{"formula": "P63/mmc Mg(0001) on Fm-3m CaF2(111)", "xc": "r²SCAN+rVV10", "remark": "this method failed a lab check: work of separation", "work of separation [J/m²]": 0.296}
{"formula": "monoclinic BiVO4 (010)/tetragonal ZnP2 (001) interface", "xc": "r²SCAN+rVV10", "work of separation [J/m²]": 0.858, "shortest distance across [Å]": 2.01, "interface dipole [eV]": 0.591}
{"formula": "hexagonal YCu5 (0001)/cubic Li2O (111) stack", "xc": "r²SCAN+rVV10 with HSE06 band edges", "remark": "this method failed a lab check: a barrier's change between two metals on one substrate", "electron barrier [eV]": 3.34, "hole barrier [eV]": 3.33}
{"formula": "cubic MgO (100)/orthorhombic SrZrO3 (010) heterointerface", "xc": "r²SCAN+rVV10 with HSE06 band edges", "valence offset (film less substrate) [eV]": 0.232, "conduction offset (film less substrate) [eV]": 1.62}
{"formula": "Pm-3m YZn(110) on Fm-3m CaO(100)", "xc": "r²SCAN+rVV10", "shortest distance across [Å]": 2.40, "interface dipole [eV]": 2.93}
{"formula": "trigonal MgO2H2 (0001)/trigonal SrMg2Bi2 (0001) interface, lattice match 2", "xc": "r²SCAN+rVV10", "work of separation [J/m²]": 0.503, "shortest distance across [Å]": 2.07, "interface dipole [eV]": -2.56}
{"formula": "trigonal AlPO4 (0001)/hexagonal MoSe2 (0001) heterointerface", "xc": "r²SCAN+rVV10 with HSE06 band edges", "valence offset (film less substrate) [eV]": -3.18, "conduction offset (film less substrate) [eV]": 3.26}
{"formula": "rhombohedral AlF3 (01-12)/rhombohedral Ga2O3 (10-11) heterointerface, lattice match 2", "xc": "r²SCAN+rVV10 with HSE06 band edges", "valence offset (film less substrate) [eV]": -2.25, "conduction offset (film less substrate) [eV]": 3.86}
{"formula": "cubic CuBr (110)/tetragonal AlGaAs2 (100) [zincblende (110)] heterointerface", "xc": "r²SCAN+rVV10 with HSE06 band edges", "valence offset (film less substrate) [eV]": -0.688, "conduction offset (film less substrate) [eV]": -0.251}
{"formula": "rhombohedral NaBiO3 (0001)/rhombohedral Sb2Te3 (0001) interface", "xc": "r²SCAN+rVV10", "work of separation [J/m²]": 0.245, "shortest distance across [Å]": 3.13, "interface dipole [eV]": -0.437}
{"formula": "tetragonal ZnGeAs2 (110)/cubic Si (110) heterointerface", "xc": "r²SCAN+rVV10 with HSE06 band edges", "valence offset (film less substrate) [eV]": 0.227, "conduction offset (film less substrate) [eV]": 0.132}
{"formula": "cubic BeS (110)/trigonal AlAsO4 (01-12) heterointerface", "xc": "r²SCAN+rVV10 with HSE06 band edges", "valence offset (film less substrate) [eV]": 2.41, "conduction offset (film less substrate) [eV]": 0.261}
{"formula": "rhombohedral Ni3C (10-14)/cubic AlSb (100) stack", "xc": "r²SCAN+rVV10 with HSE06 band edges", "remark": "this method failed a lab check: a barrier's change between two metals on one substrate", "electron barrier [eV]": 1.03, "hole barrier [eV]": 0.526}
{"formula": "2D heterostructure MgAl2S4/PtO2", "xc": "HSE06 with r²SCAN's spin-orbit shift", "calculated lower sheet's gap [eV]": 3.43, "calculated upper sheet's gap [eV]": 3.02}
{"formula": "tetragonal Bi2O2Se (101)/rhombohedral SbI3 (0001) heterointerface", "xc": "r²SCAN+rVV10 with HSE06 band edges", "valence offset (film less substrate) [eV]": 1.55, "conduction offset (film less substrate) [eV]": 0.310}
{"formula": "Mo2NiB2", "sg": "Immm", "xc": "r²SCAN", "formation energy [eV per atom]": -0.50}
{"formula": "cubic SrTe (100)/cubic CsPbF3 (100) interface", "xc": "r²SCAN+rVV10", "work of separation [J/m²]": 0.637, "shortest distance across [Å]": 2.52, "interface dipole [eV]": 2.54}
{"formula": "C3 N1 Ti4", "sg": "R-3m", "xc": "r²SCAN", "shear modulus [GPa]": 211, "Young's modulus [GPa]": 502}
{"formula": "cubic LiCl (100)/HfO2 (001) [Pbca] interface, lattice match 2", "xc": "r²SCAN+rVV10", "work of separation [J/m²]": 0.905, "shortest distance across [Å]": 1.87, "interface dipole [eV]": -1.32}
{"formula": "cubic CaO (100)/tetragonal CaGeN2 (001) interface", "xc": "r²SCAN+rVV10", "work of separation [J/m²]": 0.795, "shortest distance across [Å]": 2.36, "interface dipole [eV]": -1.26}
{"formula": "Bi3 Na1 Sc6", "sg": "P4mm", "xc": "r²SCAN+rVV10", "remark": "the magnetic order is undecided", "largest atomic moment [μB]": 0.64, "magnetisation [T]": 0.00, "size of the spin polarisation at Fermi level [%]": 0.00, "lead of parallel spins over the best other order [meV per magnetic atom]": -4.2}
{"formula": "hexagonal Ti (0001)/hexagonal MgTe (10-10) stack, lattice match 2", "xc": "r²SCAN+rVV10 with HSE06 band edges", "remark": "this method failed a lab check: a barrier's change between two metals on one substrate", "electron barrier [eV]": 0.732, "hole barrier [eV]": 2.38}
{"formula": "tetragonal RuO2 (101)/hexagonal Ru (0001) interface", "xc": "r²SCAN+rVV10", "work of separation [J/m²]": 3.14, "shortest distance across [Å]": 1.93, "contact potential [eV]": 0.145}
{"formula": "Re (0001)–1L-PtTe2 interface", "xc": "r²SCAN+rVV10", "unrelaxed work of separation [J/m²]": 1.71, "spacing [Å]": 2.55, "work function of the contact [eV]": 5.12, "change of vacuum level on adding the sheet [eV]": -0.486}